First-principles data

amorphous InGaZnO4, O atom (bonded to 3 In and 1 Zn; 2.75 Å from the defect) at an O vacancy (charge 0; the missing O was bonded to 2 In and 2 Zn; nearest metals In at 1.7 Å, Zn at 1.8 Å, In at 2.4 Å, Ga at 3.0 Å and Zn at 3.5 Å) / r2SCAN (remark: such values missed their lab check; a learned potential made the glass; includes a lasting rearrangement of the glass) / C_Q (e²qQ/h) of ¹⁷O 3.92 MHz / quadrupolar asymmetry 0.87